{"compound": "Sc2Fe3Ir", "space_group": "#166", "system": "neutral point defect Fe_Sc, pure-element reservoirs, 24-atom supercell", "method": "PBEsol", "ΔEf [eV]": 1.8}
{"compound": "Rb2KPdF6", "space_group": "I4/m, #87", "system": "neutral K-on-Rb antisite defect, 30-atom cell, from the pure elements", "method": "r2SCAN-L", "remark": "doubtful: it includes the strain energy of another functional's geometry", "ΔEf [eV]": 0.1}